{"compound": "RuAl(110)/B/RuAl(110) sandwich (CsCl-type RuAl, 7.9 B atoms per nm²)", "system": "bottom-to-top order, close-packed directions parallel", "method": "r2SCAN", "remark": "an idealized interface", "net areal charge of the B from Bader (QTAIM) partitioning [e/nm²]": -2.8}
{"compound": "Rh-Rh contact between fcc (111) faces with interfacial B at 7.1 at/nm²", "system": "stack order from bottom to top, close-packed directions parallel, twin-related electrodes", "method": "r2SCAN", "remark": "an idealized interface", "net areal charge of the B from Bader (QTAIM) partitioning [e/nm²]": 2.1}